Computed values

Calculations on Y₂PSe (R3̄m) with DFT (r2SCAN) yield an yttrium 4d occupation number per atom of 2.0, a phosphorus 3p occupation number per atom of 4.0, a normalized first moment of the occupied P 3p projected density of states about EF of -3.41 eV, a selenium 4p occupation number per atom of 4.7 and a normalized first moment of the occupied Se 4p projected density of states about EF of -4.71 eV.